Computed values

r2SCAN+rVV10 run on charge-compensated Y/Sc co-doped polar orthorhombic ZrO2 (Pca2_1) with Y on 3.12% and Sc on 3.12% of cation sites and vacancies on 1.56% of O sites, stress-free cell, one SQS of composition Zr30YScO63, uniform +P to -P reversal, polar ↔ spacer layers finished: mean anion displacement between the two polarization states, relative to the cations = 0.535 angstrom, Z* of an anion averaged over its travel = -1.97 e